compound	symmetry	case	method	result
P4N6O	Pnnm	(010) surface, 10.3 Å film	HSE06	average nearest-neighbor distance 1.559 Å; film thickness (nucleus to nucleus) 8.839 Å; minimum nearest-neighbour distance 1.512 Å
Ca5Ag2Al	Fmmm	neutral Ag-on-Al antisite, 32-atom cell	r2SCAN+SOC	electronic DOS in a window of about ±0.4 eV centered on the Fermi energy 0.629 states/eV per atom
Be<sub>2</sub>Cu<sub>4</sub>SiGeSe<sub>8</sub>	No. 44	-	r2SCAN	mean nearest-neighbour (NN) distance of germanium for a coordination number of 4 2.446 Å
HfAlC<sub>2</sub>(110)	No. 123	6.8 Å film	MGGAC	electron work function 4.58 eV
ScPd<sub>2</sub>Cu	No. 139	-	r2SCAN	heat of formation -0.70 eV per atom
TaNb<sub>2</sub>MoCo<sub>8</sub>	No. 115	Hf at the Nb position, 1 in 4	PBEsol	electronic DOS in a window of about ±0.4 eV centered on the Fermi energy 1.510 states/eV per atom; spin polarization ratio near the Fermi energy -4.98 %; highest spin magnetic moment among all atomic sites 0.233 Bohr magnetons
Pd<sub>3</sub>AgZn	No. 12	neutral C interstitial defect, 30-atom cell	LDA	electronic DOS in a window of about ±0.4 eV centered on the Fermi energy 0.424 states/eV per atom
cobalt monoboride (CoB)	No. 62	(110)-oriented surface, 3.9 Å film	PBEsol	electron work function 5.32 eV